With DD-PBE0, we obtain for incorporated water (one molecule, as H2O or two hydroxyls) in amorphous In-Ga-Zn-O with [In]:[Ga]:[Zn] = 2:1:2 (mean over sites beside voids) (remark: a learned potential made the glass; not checked against measurements, and a related check on crystals missed) an energy difference ΔE (two hydroxyls minus intact molecule) of -0.28 eV.
With HISS, we obtain for incorporated water (one molecule, as H2O or two hydroxyls) in amorphous In-Ga-Zn-O with [In]:[Ga]:[Zn] = 1:1:4 (mean over sites beside voids) (remark: a learned potential made the glass; not checked against measurements, and a related check on crystals missed) an energy difference ΔE (two hydroxyls minus intact molecule) of -0.71 eV.
Calculations on incorporated water (one molecule, as H2O or two hydroxyls) in amorphous In-Ga-Zn-O with [In]:[Ga]:[Zn] = 1:1:2 (at a site beside a void where it rests at charge 0 as two hydroxyls, with O bonded to Zn at 2.06 Å, Zn at 2.08 Å, In at 2.18 Å, and O bonded to Ga at 1.90 Å, Zn at 2.07 Å) with r²SCAN (remark: a learned potential made the glass; not checked against measurements, and a related check on crystals missed; one site in one model; includes a lasting rearrangement of the glass) yield an energy difference ΔE (two hydroxyls minus intact molecule) of -0.68 eV.